Task: estimate the PBEsol+SOC result for Ag8Fe (space group I4/mmm) (remark: not the ground state).
Answer: density of states within about 0.2 eV of the Fermi level 0.706 states/eV per atom, largest spin moment on one atom 2.972 μB and largest orbital moment on one atom, in size 0.137 μB

Q: What does rev-vdW-DF2 give for calcium subnitride (space group R3̄m, no. 166)?
A: The density of states within about 0.2 eV of the Fermi level is 0.306 states/eV per atom and the mean Fermi velocity is 4.559 10⁵ m/s.

Task: estimate the DFT (LDA) result for omega-phase titanium (shear strain of +3.6% between the [112̄0] and [11̄00] directions).
Answer: density of states within about 0.2 eV of the Fermi level 1.009 states/eV per atom, mean Fermi velocity 2.339 10⁵ m/s, energy relative to the unstrained cell 3.652 meV/atom and shear stress 2.057 GPa

Q: What does HLE17 give for CoRu₇ (space group Fm3̄m, no. 225)?
A: The density of states within about 0.2 eV of the Fermi level is 1.200 states/eV per atom.

Task: estimate the optB86b-vdW result for CoRh₇ (space group Fm3̄m, no. 225) (remark: not the ground state).
Answer: density of states within about 0.2 eV of the Fermi level 1.399 states/eV per atom, spin polarisation near the Fermi level 3.70 % and largest spin moment on one atom 1.876 μB

Q: What does DFT (LDA) give for B₂Ni₂Y (space group Fddd, no. 70)?
A: The density of states within about 0.2 eV of the Fermi level is 0.556 states/eV per atom.

Task: estimate the vdW-DF-cx result for lead(II) metavanadate (space group P3̄1m, no. 162) (using the CaV₂O₆ cell parameters).
Answer: density of states within about 0.2 eV of the Fermi level 0.148 states/eV per atom

Task: estimate the revTPSS result for MoNb₃Ru₂ (space group P4/mmm, no. 123) ([001] axis strained by +1.5%, remaining dimensions unchanged) (remark: doubtful: the k-mesh, or the interpolation on it, may be too coarse).
Answer: density of states within about 0.2 eV of the Fermi level 0.786 states/eV per atom

Q: What does hybrid DFT (HSE06) give for Al₄PtRu₃ (space group Pmmm, no. 47)?
A: The density of states within about 0.2 eV of the Fermi level is 0.234 states/eV per atom, the shear modulus (Hill average) is 128.3 GPa, the Young's modulus (Hill average) is 323.2 GPa, the Poisson's ratio (Hill average) is 0.259, the longitudinal speed of sound in a polycrystal is 6.463 km/s and the transverse speed of sound in a polycrystal is 3.684 km/s.

Task: estimate the DFT (LDA) result for CoCu₅Pd₃ (space group Imm2, no. 44).
Answer: density of states within about 0.2 eV of the Fermi level 0.965 states/eV per atom, spin polarisation near the Fermi level -66.61 % and largest spin moment on one atom 1.689 μB

Task: estimate the optB88-vdW result for HgSTeY (space group R3̄m, no. 166).
Answer: density of states within about 0.2 eV of the Fermi level 0.600 states/eV per atom

Q: What does BEEF-vdW give for Mg5Y (space group Cmmm)?
A: The density of states within about 0.2 eV of the Fermi level is 0.620 states/eV per atom.

Q: What does DFT-PBEsol give for Co₃Ni₂ (space group P3̄m1, no. 164)?
A: The density of states within about 0.2 eV of the Fermi level is 1.132 states/eV per atom, the spin polarisation near the Fermi level is -71.82 %, the largest spin moment on one atom is 1.641 μB, the magnetocrystalline anisotropy (positive for an easy axis) is 0.019 meV/atom, the magnetocrystalline anisotropy per volume (positive for an easy axis) is 0.299 MJ/m³ and the orbital moment of the most magnetic element is 0.070 μB.

Task: estimate the DFT (LDA) result for CaO₆RuSr₂ (space group I4/m, no. 87) (-2.4% equibiaxial strain in (001)).
Answer: density of states within about 0.2 eV of the Fermi level 0.430 states/eV per atom, spin polarisation near the Fermi level 50.82 %, largest spin moment on one atom 0.882 μB, energy relative to the unstrained cell 10.81 meV/atom and mean in-plane stress, positive in tension -5.997 GPa

Q: What does DFT (r2SCAN) give for RuScZn₅ (space group P4/mmm, no. 123)?
A: The density of states within about 0.2 eV of the Fermi level is 0.555 states/eV per atom.

Q: What does WC give for Ru₄Sc₃V (space group R3̄m, no. 166) ((0001) biaxial strain, ε∥ = +1.5%, ε⊥ = 0)?
A: The density of states within about 0.2 eV of the Fermi level is 0.622 states/eV per atom.